DFT results

formula; symmetry; case; theory; remark; result
Sr3Fe2O5 (101) surface; Immm; outermost layer half a layer of Sr, subsurface Sr and O; r2SCAN+U; -; on-site magnetic moment μ of the outermost Fe atoms 3.34 μ_B
Zr3TiN4 (01-12) surface; R-3m; outermost layer half a layer of N, subsurface half a layer of Zr, half a layer of N and ZrTi; r2SCAN meta-GGA; -; shift of the outer N atoms toward the vacuum, relative to the slab midplane -0.41 angstrom
Zr10Al6O (0001) surface; P-31m; outermost layer Zr3Al3, subsurface Zr2O; r2SCAN meta-GGA; -; WF 4.15 eV
La3AlCrS7; P21; (100) surface, ending in La over LaS2; r2SCAN meta-GGA; -; surface energy γ 0.74 J/m2
monoclinic zirconia; P21/c; O-site B (B_O), 4e site (0.43, 0.17, 0.66); DD-RSH-CAM; further charges may be stable; "transition level (+3/+1) above Ev 4.34 eV; transition level (+3/+1) below Ec 1.93 eV; transition level (+1/−1) above Ev 5.20 eV; transition level (+1/−1) below Ec 1.07 eV; transition level (−1/−3) above Ev 5.39 eV; transition level (−1/−3) below Ec 0.89 eV"
YWN3; C2/c; native Y interstitial (Y_i), in the growth environment that most promotes this defect; r2SCAN with HSE06 band edges; further charges may be stable; "defect formation energy at the valence band maximum (q = +3) -4.25 eV; defect formation energy at the valence band maximum (q = +2) -1.96 eV; defect formation energy at the valence band maximum (q = +1) 0.39 eV"
TlSnPS4; Pna21; (100) surface, ending in 2 S over P, from the bulk band edges; r2SCAN+rVV10; -; ionization potential (IP) 5.64 eV
cubic lanthanum aluminate; Pm-3m; neutral O vacancy (V_O), O-rich limit; r2SCAN meta-GGA; -; defect formation enthalpy ΔHf 6.65 eV
perovskite-type PrRh3B (110) surface; -; outermost layer 2 Rh, subsurface PrRhB; r2SCAN meta-GGA; -; WF 4.02 eV
LiNbO3-type magnesium titanate; R3c; Mg-site Co (Co_Mg); HSE06 hybrid DFT; -; "triple donor level (+3/+2) above Ev 0.12 eV; triple donor level (+3/+2) below Ec 4.99 eV; double donor level (+2/+1) above Ev 0.98 eV; double donor level (+2/+1) below Ec 4.13 eV; donor level (+1/0) above Ev 1.91 eV; donor level (+1/0) below Ec 3.20 eV"
BaMg5Ag2 (011) surface; Immm; outermost layer half a layer of Ba, subsurface Mg; r2SCAN meta-GGA; -; shift of the outer Ba atoms toward the vacuum, relative to the slab midplane -0.23 angstrom
Sc2GeTe4 (20-1) surface; C2/m; outermost layer Te, subsurface Sc, from the bulk band edges; HSE06 hybrid DFT; -; CBM depth below vacuum 4.23 eV
C18H20Cu2I2N2O4S2 (10-1) surface; P-1; outermost layer OH (out of O2H), subsurface O (out of O2H) and H; r2SCAN+rVV10; -; "shift of the outer O atoms toward the vacuum, relative to the slab midplane 0.16 angstrom; shift of the outer H atoms toward the vacuum, relative to the slab midplane 0.21 angstrom"
Zr2VMo3 (0001) surface; R-3m; outermost layer half a layer of V, subsurface Zr; r2SCAN meta-GGA; -; surface energy γ 2.87 J/m2
TiAuIn; F-43m; (100) surface, ending in half a plane of Au over TiIn; r2SCAN meta-GGA; -; surface energy γ 1.66 J/m2
AgBS2; R3c; self-trapped hole; r2SCAN meta-GGA; no self-trapped carrier was found; polaron self-trapping energy 0.00 eV
Rb2PtS2 (011) surface; Immm; outermost layer Rb, subsurface S, from the bulk band edges; r2SCAN+rVV10; -; CBM depth below vacuum 1.25 eV
titanium trichloride; P-1; -; r2SCAN+U+rVV10; -; "vertical distance between the top and bottom atoms of a layer 2.83 angstrom; interlayer d-spacing of the bulk 5.82 angstrom; minimum interlayer atom–atom distance 3.63 angstrom"
rock salt magnesium oxide; -; Cr_i diffusion, singly positive, unpaired electrons: 5; r2SCAN meta-GGA; -; three-dimensional migration energy 0.43 eV
ZnFeSnO4 (101) surface; Imma; outermost layer half a layer of Fe, subsurface Zn; r2SCAN meta-GGA; -; on-site magnetic moment μ of the outermost Fe atoms 3.10 μ_B
Co2Ga2Sn (10-10) surface; P-3m1; outermost layer half a layer of Sn, subsurface CoGa; r2SCAN meta-GGA; -; direction-averaged surface stress (tensile positive) 1.7 N/m
GeSi3; P-4m2; C on Ge's site, in the growth that favours it most; r2SCAN with HSE06 band edges; -; defect formation energy at the valence band maximum (q = 0) 2.08 eV
Ag2In2Se3S; C2; S-site N (N_S), in the growth environment that most promotes this defect; r2SCAN+rVV10 with HSE06 band edges; -; "defect formation energy at the valence band maximum (q = +1) 3.93 eV; defect formation energy at the valence band maximum (q = 0) 3.41 eV; defect formation energy at the valence band maximum (q = -1) 4.03 eV"
BiSiTe3; P-31m; Te-site F (F_Te), in the growth environment that most promotes this defect; r2SCAN+rVV10 with HSE06 band edges; further charges may be stable; "defect formation energy at the valence band maximum (q = +1) 0.75 eV; defect formation energy at the valence band maximum (q = -1) 2.91 eV"
Sr3CaHf4O12; Pm; Ca vacancy (V_Ca), in the growth environment that most promotes this defect; r2SCAN with HSE06 band edges; -; "defect formation energy at the valence band maximum (q = +2) 2.65 eV; defect formation energy at the valence band maximum (q = +1) 2.94 eV; defect formation energy at the valence band maximum (q = -1) 4.76 eV; defect formation energy at the valence band maximum (q = -2) 5.98 eV"
AlTaO4; I41md; Ti on Ta's site, in the growth that favours it most; r2SCAN with HSE06 band edges; further charges may be stable; "defect formation energy at the valence band maximum (q = +1) 2.23 eV; defect formation energy at the valence band maximum (q = 0) 1.40 eV; defect formation energy at the valence band maximum (q = -1) 2.30 eV; defect formation energy at the valence band maximum (q = -2) 6.55 eV"
MoCr2MnAl2 (101) surface; P4mm; outermost layer CrMn0.5 (out of CrMn), subsurface 2 Al and, on the other side, outermost layer 0.5 Mn (out of CrMn), subsurface MoCr; r2SCAN meta-GGA; -; "mean specific surface energy 2.22 J/m2; azimuthally averaged mean surface stress (tensile > 0) 1.5 N/m"
Ge5Te4Se (11-1) surface; C2/m; outermost layer half a layer of Ge, subsurface Te, from the bulk band edges; HSE06 hybrid DFT; -; ionization potential (IP) 4.37 eV
Cs2GeCl6; Fm-3m; O on Cl's site, in the growth that favours it most; r2SCAN+rVV10 with HSE06 band edges; -; formation energy ΔEf with the Fermi level at the center of the bandgap 2.45 eV
chalcopyrite MgSnAs2; -; Sn vacancy (V_Sn); HSE06 hybrid DFT; further charges may be stable; "double donor level (+2/+1) above Ev 0.30 eV; double donor level (+2/+1) below Ec 0.99 eV; donor level (+1/0) above Ev 0.37 eV; donor level (+1/0) below Ec 0.92 eV"
BiZnF6; P-31c; -; r2SCAN meta-GGA; -; computed electronic band gap 0.00 eV
CaZn3(CO3)4 (11-23) surface; R32; outermost layer O, subsurface 2 O, O and Ca, from the bulk band edges; r2SCAN meta-GGA; -; CBM depth below vacuum 2.12 eV